Calculated properties

Hf on Ni's site in amorphous Ni50Zr50, mean over sites
functional: PBEsol on r2SCAN geometries
remark: not checked against measurements; a learned potential made the glass; only 1 site gave a value; sites were chosen for an easy hop of the host's atom
activation barrier for a jump into an adjacent vacant Ni site: 0.12 eV

rhenium in place of an nickel atom in amorphous Ni55W45, arithmetic mean over sites
functional: RPBE on r2SCAN geometries
remark: not checked against measurements; a learned potential made the glass; only 1 site gave a value; sites were chosen for an easy hop of the host's atom
activation barrier for a jump into an adjacent vacant Ni site: 0.38 eV